First-principles data

Within HSE06, a random solid solution of CdS₀.₇₄₃Se₀.₂₅₇ in F4̄3m is found to have a calculated band gap of 1.94 eV.